Formula & Symmetry & Case & Method & Remark & Result \\
\hline
bare monoclinic HfO2(001) & - & surface Hf atom (bonded to 4 O, and to 3 F of the adsorbate; 0.8 Å below the adsorbate-free surface's top heavy atom) beside reacted MoF6 (split into F4Mo (on Hf and O) and 2 × F (on Hf)), coverage 0.95 per nm² & r2SCAN on r2SCAN+rVV10 geometries & the surface is metastable, as it has a lower form; other products may be lower & Bader charge of Hf (ground state) 2.67 e; Bader charge of Hf (with the core hole, counting its charge) 2.85 e \\
silicon nitride wet-etch step in which H2O cleaves the Si-N bond of the model cluster SiF₃-NHSiH₃ in aqueous solution & - & 6 further explicit waters, in pure water, associative path & ωB97M-V/C-PCM//B3LYP-D4 & this method missed its lab check; the change with temperature is unreliable; rough, as its top isn't a saddle; ωB97M-V's Si-N barriers are far below those from measured etch rates & log10 of the Eyring rate per bond in s⁻¹ (80 °C, in pure water) 7.0; log10 of the Eyring rate per bond in s⁻¹ (160 °C, in pure water) 6.8 \\
reaction Ni(CH2CHCH2)2* → Ni(CH2CHCH2)* + CH2CHCH2* on Ni-terminated δ-Ni2Si(100) (axes b < a < c) precovered with 6.7 CH3 per nm² & - & 1.05 nm² cell & RPBE//rev-vdW-DF2 & the layer rearranges into a higher form than its reference, and a lower one may exist; DFT didn't follow the whole path; it binds differently on the clean surface & energy of the transition state less that on the clean surface, both relative to the gas 4.10 eV \\
amorphous In-Ga-Zn-O (In:Ga:Zn = 1:2:1) & - & In atom (bonded to 5 O at 2.01 to 2.27 Å), defect-free, quenched sample 6 & HSE06 on r2SCAN geometries & such values missed their lab check, which had only other elements; a learned potential made the glass & quadrupole coupling C_Q of ¹¹⁵In -164 MHz \\
GaSb & F-43m & interstitial H at the Sb core of the 90° Shockley partial, Burgers vector 1/6⟨112⟩, line along ⟨110⟩, glide plane (111), core structure: glide set, with the double-period reconstruction, one defect per 17.3 Å of line & dielectric-dependent r2SCAN hybrid on r2SCAN geometries & the same calculation in r2SCAN missed its lab check in Si; includes the potential of a charged line, which depends on the cell; an electronic state is unsure & binding energy to the dislocation (positive if they attract, Fermi level at mid-gap, charge -1 at the core and +1 in the bulk) 1.03 eV \\
HNMe2 adsorbed on bare IrO2(110) & - & coverage 0.83 per nm², intact & vdW-DF2 & the thin slab distorts & shortest bond from adsorbate N to surface Ir 2.19 Å \\
diamond cubic elemental silicon & - & Bi_Si–Cᵢ center, in its lowest form at each charge & DD-r2SCAN & - & relaxation volume (charge +1, Fermi level at the valence band top) 24.5 Å³; relaxation volume (charge +1, Fermi level at the conduction band bottom) 21.8 Å³; slope of the formation energy with tensile biaxial strain in the (001) plane (charge +1, Fermi level at the valence band top, minimum over orientations) -277 meV/%; slope of the formation energy with tensile biaxial strain in the (001) plane (charge +1, Fermi level at the valence band top, maximum over orientations) -20 meV/%; slope of the formation energy with tensile strain under uniaxial stress along [110] (charge +1, Fermi level at the valence band top, minimum over orientations) -151 meV/%; slope of the formation energy with tensile strain under uniaxial stress along [110] (charge +1, Fermi level at the valence band top, maximum over orientations) 30 meV/% \\
Al2SbAs & P-4m2 & O on Sb's site, an ordered alloy & r2SCAN+rVV10 with HSE06 band edges & this method missed its lab check & highest stable charge 1 e; lowest stable charge -1 e \\
non-crystalline Ga-Zn oxide of metal composition Ga:Zn = 1:5 & - & O atom (neighbours Ga at 1.81 Å (which has 4 O), Zn at 1.95 Å (4 O), Zn at 1.95 Å (4 O); 3.22 Å from the defect) at an O vacancy (charge 0; the missing O was bonded to 1 Ga and 3 Zn; nearest metals Zn at 1.4 Å, Zn at 1.8 Å, Zn at 1.9 Å, Ga at 3.0 Å and Zn at 3.4 Å) & LAK with a full core hole on r2SCAN geometries & such values missed their lab check; a learned potential made the glass; includes a lasting rearrangement of the glass & shift of the onset of the O K-edge absorption (relative to the same atom without the defect) -0.42 eV; shift of the centroid of the O K-edge absorption (relative to the same atom without the defect) -0.08 eV \\
the reaction CH3CH(CH3)NCCH2* → CH3C(CH3)NCCH2* + H* on Al/Cu-terminated η2-CuAl(001) (axes b < c < a) & - & - & harmonic transition-state theory on rev-vdW-DF2 & this method missed its lab check on barriers & log10 of the forward rate constant in s⁻¹ (200 °C) 4.7; log10 of the forward rate constant in s⁻¹ (300 °C) 6.2; log10 of the forward rate constant in s⁻¹ (400 °C) 7.3; log10 of the backward rate constant in s⁻¹ (300 °C, per site at unit coverages) 10.3; log10 of the reaction probability per collision from the gas (300 °C) 0.0 \\
ZrSiO4 & I41/amd & Co on Si's site & r²SCAN & this charge state isn't settled & distance from the Co atom to its nearest neighbour, O (charge +2) 1.66 Å; displacement of the Co atom from the lattice site (charge +2) 0.00 Å; distance from the Co atom to its nearest neighbour, O (charge +1) 1.69 Å; displacement of the Co atom from the lattice site (charge +1) 0.00 Å; distance from the Co atom to its nearest neighbour, O (charge 0) 1.75 Å; displacement of the Co atom from the lattice site (charge 0) 0.00 Å \\
ferroelectric o-phase (Pca21) ZrO₂ (111) layer between two grounded Ru (0001) contacts & - & 6 cation planes thick, hcp Ru strained to fit the film, abrupt single-domain model, polarization counted from cubic fluorite, with 1/2 O added and 1/2 H added for each outermost cation at its top interface, polarized toward the top interface, at the interface that the polarization points toward & r2SCAN+rVV10 & not checked against measurements; the film reconstructed here & areal density of contacts from the film's H to the electrode's Ru 10.9 per nm²; shortest length of contacts from the film's H to the electrode's Ru 1.66 Å; mean length of contacts from the film's H to the electrode's Ru 1.85 Å; areal density of contacts from the film's O to the electrode's Ru 15.3 per nm²; shortest length of contacts from the film's O to the electrode's Ru 1.99 Å; mean length of contacts from the film's O to the electrode's Ru 2.13 Å \\
HfS₂ (P-3m1) with 11.1% of the Hf sites occupied by Ta (1.7×10²¹ cm⁻³) & - & bulk layered crystal, periodic array of neutral dopants, at the undoped r2SCAN+rVV10 lattice, no spin-orbit coupling & r2SCAN on r2SCAN+rVV10 geometries & not checked against measurements & share of the conduction band edge on Ta 31 %; spin splitting of the conduction band edge (minority minus majority) 0.212 eV \\
gaseous Rh(chd) & - & name: (1,3-cyclohexadiene)rhodium & binary-encounter-Bethe (BEB) theory on G0W0 levels//ωB97X-D3(BJ) & not checked against measurements & total electron-impact ionization cross section at 50 eV 24.6 Å²; total electron-impact ionization cross section at 70 eV 25.4 Å²; total electron-impact ionization cross section at 100 eV 24.4 Å²; total electron-impact ionization cross section at 200 eV 19.2 Å²; total electron-impact ionization cross section at 500 eV 11.2 Å²; total electron-impact ionization cross section at 1000 eV 6.80 Å² \\
La-doped antipolar orthorhombic Pbca Hf₀.₇₅Zr₀.₂₅O₂ with 12.5% La on the cation sites and 3.12% charge-compensating O vacancies on the O sites & - & stress-free, one quasi-random Hf21Zr7La4O62 cell & r2SCAN+rVV10 & not checked against measurements & energy relative to the polar Pca21 phase -6.1 meV per formula unit \\
hydroxylated monoclinic ZrO₂ (001) surface with 7.5 bridging OH/nm², after uptake of 3.7 HF/nm² & - & removal of one surface atom as H2O(g), 1.07 nm² cell & RPBE//r2SCAN+rVV10 & not checked against measurements; an upper bound & removal energy (at the easiest site found, with any ligands taken from the surface) 0.45 eV \\
reaction Si2H6* → SiH3SiH2* + H* on Si-terminated IrSi(011) (axes b < a < c) precovered with 4.4 PF3 per nm² & - & 1.57 nm² cell & rev-vdW-DF2 & the saddle has no imaginary mode on a rigid slab & Si-H distance in the transition state (breaking bond) 1.60 Å; net Bader charge on the adsorbate in the transition state 0.18 e; zero-point correction to the forward barrier 0.00 eV \\
amorphous In-Ga-Zn-O (In:Ga:Zn = 2:1:3) & - & Ga atom (bonded to 5 O; 3.68 Å from the defect) at an O vacancy holding two H (charge 0; as two H on metals; the missing O was bonded to 3 In and 1 Zn; nearest metals In at 2.0 Å, In at 2.1 Å, Zn at 2.5 Å, In at 2.6 Å and Zn at 3.2 Å) & r²SCAN & such values missed their lab check; a learned potential made the glass; the sign means little, as η is near 1 & quadrupole coupling C_Q of ⁷¹Ga 8.8 MHz; field-gradient asymmetry η 0.96 \\
reaction Ir(C2H4)2(Cp)* → Ir(C2H4)2* + (Cp)* on Ir(111) precovered with 1.2 (Cp) per nm² & - & 1.61 nm² cell & r2SCAN+rVV10//rev-vdW-DF2 & the same calculation in rev-vdW-DF2 missed its lab check on clean surfaces' barriers; DFT didn't follow the whole path & activation barrier from the adsorbed reactant 0.88 eV \\
XeF₂ on the unhydroxylated, clean rutile TiO₂(110) slab & - & coverage 0.87 per nm², intact & r2SCAN+rVV10 & not checked against measurements; depends on the slab's thickness; at best metastable, as a reacted form is lower in r2SCAN+rVV10 & adsorption energy (negative if bound) -0.96 eV \\
gas-phase dissociation Ti(OMe)4(OMe2)⁺ → Ti(OMe)4 + Me2O⁺ & - & - & ωB97M-V//ωB97X-D3(BJ) & not checked against measurements & dissociation energy at 0 K 1.98 eV \\
Ga/F co-doped BaZrO₃ perovskite (1 Ga replacing Zr and 1 F replacing O per 8 f.u.) & - & lowest arrangement found, stress-free, space group P4, pseudocubic axes a ≤ b ≤ c, single domain at 0 K and fixed strain & r2SCAN+rVV10 with PBEsol's Born charges and ε∞ & not checked against measurements; functionals disagree on whether it's polar & permittivity between fields of ±1 MV/cm (along c) 43.6; polarization induced by 1 MV/cm (along c, in the stiffer sense) 3.74 μC/cm²; energy density stored at 1 MV/cm (along c, in the stiffer sense) 1.86 J/cm³; polarization induced by 1 MV/cm (along c, in the softer sense) 3.80 μC/cm²; energy density stored at 1 MV/cm (along c, in the softer sense) 1.90 J/cm³ \\
CH₃CH₂CH₃_ads → CH₃CH₂CH₂_ads + H_ads on aluminum-terminated Ni₂Al₃(10-11) & - & - & rev-vdW-DF2 & - & C-H distance in the transition state (breaking bond) 1.49 Å; magnitude of the transition state's imaginary frequency (rigid slab) 1268 cm-1; net Bader charge on the adsorbate in the transition state -0.75 e; zero-point correction to the forward barrier -0.17 eV \\
diffusion of the pair of substitutional Ge and a vacancy on Ni sites along the Σ5 (310)[001] symmetric tilt grain boundary in CsCl-type NiAl & - & - & GGA-PBEsol & not checked against measurements & segregation energy from the same defect in bulk NiAl (negative if bound) -1.90 eV \\